{"compound": "BaSnF6", "space_group": "R-3", "system": "interstitial Sn", "method": "r2SCAN with HSE06 band edges", "remark": "further charges may be stable", "(4+/2+) defect level above the top of the valence band [eV]": 3.28, "(4+/2+) defect level below the bottom of the conduction band [eV]": 4.57, "(2+/0) defect level above the top of the valence band [eV]": 5.20, "(2+/0) defect level below the bottom of the conduction band [eV]": 2.65}
{"compound": "C19H20O", "space_group": "Cmc2_1", "system": "vacancy on the hydrogen sublattice, Wyckoff 8b, (x, y, z) = (0.09, 0.03, 0.13)", "method": "hybrid DFT (HSE06)", "(+/0) defect level above the top of the valence band [eV]": 1.09, "(+/0) defect level below the bottom of the conduction band [eV]": 3.29, "(0/-) defect level above the top of the valence band [eV]": 3.61, "(0/-) defect level below the bottom of the conduction band [eV]": 0.77}
{"compound": "2H-tungsten diselenide", "system": "chlorine-molybdenum pair (Cl_{Se}–Mo_{W})", "method": "DFT (r2SCAN)", "(+/0) defect level above the top of the valence band [eV]": 0.83}
{"compound": "La3InO6", "space_group": "Cmc2_1", "system": "tin-for-indium substitution", "method": "hybrid DFT (HSE06)", "(+/-) defect level above the top of the valence band [eV]": 3.38, "(+/-) defect level below the bottom of the conduction band [eV]": 0.90}